Calculated properties

Q: What does HSE06 give for TiRu2Ni2Al3 [Amm2]?
A: The bulk elastic modulus is 200 GPa.